Computed values

With r2SCAN+rVV10, we obtain for an isolated slab with 2 metal-atom layers built from bulk antipolar Pbca ZrO$_{2}$ in the (100) orientation (pristine surface, indexed using lattice parameters 10.1, 5.3 and 5.1 Å) (remark: not checked against measurements; it may have no barrier to the lower form; only metastable) a surface formation energy (mean of both faces) of 1.95 J m⁻², a relative energy with the bulk monoclinic (P21/c) phase set to zero of 1647.9 meV per cation, a ΔE above the lowest-energy configuration found for the same film of 314 meV per cation and an absolute electrostatic potential energy difference between the vacuum regions on either side of the slab of 0.00 eV.

Calculations on a free-standing (010) film of 6 cation layers cut from antipolar orthorhombic (Pbca) HfO2 (indexed on a 10.0 × 5.2 × 5.0 Å cell, with 2 × (O replaced by NH) on each face per 50 Å² cell) with one-shot HSE06 on r2SCAN+rVV10 orbitals and geometries (remark: not checked against measurements) yield a surface formation energy (mean of both faces, relative to the crystal and free NH3 and H2O at 0 K) of 2.28 J m⁻², an excess energy over the bulk monoclinic (P21/c) polymorph and free NH$_{3}$ and H$_{2}$O molecules at 0 K of 653.8 meV per cation and an energy of the uncleaved crystal above the bulk monoclinic phase (space group P21/c) of 56.9 meV per cation.